First-principles data

crystal, space group, functional, result
TmSc2Cu, "Pnma, #62", DFT (r2SCAN), number of electrons in occupied 5d states per Tm atom 2.3; occupied Tm 5d band centre relative to EF -1.31 eV; number of electrons in occupied 3d states per Sc atom 1.8; occupied Sc 3d band centre relative to EF -1.12 eV; number of electrons in occupied 3d states per Cu atom 9.6; occupied Cu 3d band centre relative to EF -3.52 eV
CeRuPO, "P4/nmm, #129", DFT (r2SCAN), number of electrons in occupied 3p states per P atom 3.4; occupied P 3p band centre relative to EF -4.39 eV; number of electrons in occupied 2p states per O atom 4.6; occupied O 2p band centre relative to EF -4.74 eV